Simulation summary

Within HISS, one H atom captured in an O vacancy in a-InWZnO_x (In:W:Zn = 3:1:2) (mean over sites) (remark: a learned potential made the glass; not checked against measurements; leaves out levels buried in the valence band, so may be too shallow) is found to have an occupied defect Kohn–Sham eigenvalue relative to the CBM, charge -1 of -2.06 eV.